DFT results

trigonal SrNiTeO₆ (P312, #149); mTASK; calculated largest eigenvalue gap in the neighborhood of the Fermi level 2.053 eV; calculated energy separation between the highest filled and lowest empty states 2.053 eV
K3CaHP2O8 (C2/m); r2SCAN+D4; calculated largest eigenvalue gap in the neighborhood of the Fermi level 5.918 eV; calculated energy separation between the highest filled and lowest empty states 5.918 eV
trigonal ZnGa₂GeO₆ (P-3m1, #164), neutral missing oxygen atom (next to 3 Ga), 40-atom simulation cell; HSE06 hybrid DFT; calculated largest eigenvalue gap in the neighborhood of the Fermi level 1.035 eV; calculated energy separation between the highest filled and lowest empty states 1.035 eV
Cd4Zn3SeS6 (C2), close pair; r2SCAN meta-GGA; calculated largest eigenvalue gap in the neighborhood of the Fermi level 1.688 eV; calculated energy separation between the highest filled and lowest empty states 1.688 eV
orthorhombic ordered Sn₀.₅Ge₀.₅O₂ (Cmmm, #65); PBE0; calculated largest eigenvalue gap in the neighborhood of the Fermi level 3.717 eV; calculated energy separation between the highest filled and lowest empty states 3.717 eV
orthorhombic Sc₂S₃ (Fddd, #70), substitutional ruthenium impurity at the scandium site (site 2 of 2), 1 out of 16; HISS (remark: doubtful); calculated largest eigenvalue gap in the neighborhood of the Fermi level 2.167 eV; vs experiment: undoped Sc2S3 (Fddd): band gap = 2.8 eV
monoclinic Rb₂CdZn₂S₄ (C2/m, #12), neutral missing cadmium atom, 36-atom simulation cell; SG4; calculated largest eigenvalue gap in the neighborhood of the Fermi level 2.092 eV; calculated energy separation between the highest filled and lowest empty states 0.000 eV
rhombohedral Ga₃Al₄P₂As₅ (R3m, #160), substitutional germanium impurity at the arsenic site (site 1 of 5), 1 out of 15; DFT (PBEsol); calculated largest eigenvalue gap in the neighborhood of the Fermi level 0.628 eV; calculated energy separation between the highest filled and lowest empty states 0.000 eV